HSEsol gives AgCuAl2Te4 (space group I-4, No. 82) a ΔE_f of -0.47 eV atom⁻¹. r2SCAN gives Mn5Si (space group C2/m) a maximum on-site magnetic moment of 3.44 μB, a saturation magnetic polarisation J_s of 0.08 T and an absolute spin polarisation at the Fermi level of 38 %.